Computed values

Fe-Rh-Ga compound Fe3Rh2Ga [P4/mmm]; r2SCAN; bulk elastic modulus: 204 GPa
Ba3GeO4 [R3m], (11-20)-oriented surface; r2SCAN (remark: on (11−20), nearest to O); Ea(NH3* dissociation, r2SCAN): 0.27 eV; ETS for NH3 dissociation in r2SCAN: -0.24 eV; dissociative chemisorption energy of NH3 with fragments on neighbouring sites at the r²SCAN level: -0.38 eV
HgCo3Si4O11Cl2 [Cm]; r2SCAN+U+rVV10; bulk elastic modulus: 58 GPa
magnesium titanium nitride (MgTi2N3) [P63/mcm]; r2SCAN; heat of formation: -1.59 eV/atom
sodium arsenide (NaAs) [P21/c], (001)-oriented surface; r2SCAN+rVV10; surface energy σ: 0.39 J m⁻²
Sc2O2(SeO3) [P21/c]; HSE06; calculated Eg (direct): 5.88 eV; calculated band gap including spin-orbit coupling: 5.82 eV
Ta-Mo-Os compound Ta4Mo3Os [Pmmm], (112)-oriented surface; r2SCAN; WF: 4.63 eV
Ti-Ni-Al compound TiNiAl [Imma]; r2SCAN; crystallographic density Dx: 5.36 g/cc; energy above the lowest-energy combination of other phases: 31 meV/atom; cohesive energy (E_coh): 4.86 eV/atom; electronic density of states at the Fermi level N(EF): 0.71 per eV per atom
titanium tungsten copper phosphide (Ti7WCu8P12) [Pm]; r2SCAN; shear modulus μ: 74 GPa; Young's modulus: 190 GPa
lanthanum oxide (LaO) [P3m1]; r2SCAN; crystallographic density Dx: 7.41 g/cc; energy above the lowest-energy combination of other phases: 29 meV/atom; cohesive energy (E_coh): 6.43 eV/atom; electronic density of states at the Fermi level N(EF): 0.50 per eV per atom
Fe16CdGe7O32 [Cm]; r2SCAN+U; largest atom-resolved magnetic moment: 3.91 μ_B; saturation magnetization: 0.00 T; energy gain of the FM state over the most stable alternative spin configuration: -37 meV per magnetic atom
zinc indium aluminum selenide (Zn2InAl3Se8) [P-4]; r2SCAN+rVV10; heat of formation: -0.91 eV/atom
scandium zirconium germanide (ScZr4Ge3) [I4/mcm]; r2SCAN; average vacancy-set energy: 2.26 eV
TaAg3Te3Se [R3m], Hf_Ta center; the study of a defect (r2SCAN, against HSE06's band edges); E_f(defect) at EF = (EV + EC)/2 for the most favorable chemical potentials: 0.34 eV
zirconium tantalum aluminum carbide (Zr6TaAlC8) [Fm-3m]; r2SCAN; heat of formation: -0.74 eV/atom
Be2PN3 [Cmc21]; r2SCAN+rVV10; average volume per atom: 7.8 Å3/atom